{"compound": "hydrogen-covered silicon (001)-2×1 surface with its in-plane lattice parameter changed by +3.0%", "system": "reaction GeH4(g) + H* → GeH3* + H2(g) (exchange with a surface group; the two bonds swap partners) at a surface Si atom, 2.51 nm² simulation cell", "method": "r2SCAN+rVV10", "zero-point correction to the activation barrier (from the adsorbed state) [eV]": -0.04, "zero-point correction to the transition-state energy (relative to the separated reactants) [eV]": 0.00, "zero-point correction to the adsorption energy before reaction [eV]": 0.03, "zero-point correction to the reaction energy (from the separated reactants to the separated products) [eV]": -0.11}
{"compound": "(2×1) Si0.5Ge0.5(100) with one hydrogen atom chemisorbed on each atom of the surface dimers", "system": "etch step (*Si)2(*SiH)Ge(OH) + H2O(g) → (*Si)2Ge(OH)2 + *SiH2 (H2O breaking the Ge-Si dimer bond), Ge site with initial bond lengths Ge-O 1.81 Å and Ge-Si 2.40, 2.42, 2.46 Å, breaking the 2.46 Å bond, 1.22 nm² cell", "method": "r2SCAN+rVV10", "remark": "one random arrangement of the alloy", "zero-point correction to the activation barrier (from the adsorbed state) [eV]": -0.03, "zero-point correction to the transition-state energy (relative to the separated reactants) [eV]": 0.05, "zero-point correction to the adsorption energy before reaction [eV]": 0.08, "zero-point correction to the reaction energy (from the separated reactants to the product) [eV]": 0.00}
{"compound": "hydroxylated α-cristobalite SiO2(101) (single silanols, 4.9 OH/nm²)", "system": "reaction O-H* + SiH2(NEt2)2 → O-SiH(NEt2)2* + H2 (first ligand exchange), computational cell spanning 1.63 nm^2", "method": "r2SCAN+rVV10", "zero-point correction to the activation barrier (from the adsorbed state) [eV]": -0.08, "zero-point correction to the transition-state energy (relative to the separated reactants) [eV]": -0.08, "zero-point correction to the adsorption energy before reaction [eV]": 0.00, "zero-point correction to the reaction energy (from the separated reactants to the separated products) [eV]": -0.21}